{"formula": "ordered Zr0.75Ti0.25O2", "sg": "Amm2", "xc": "MACE-MPA-0+D3(BJ) (machine-learned potential)", "volume [Å³ per atom]": 11.2}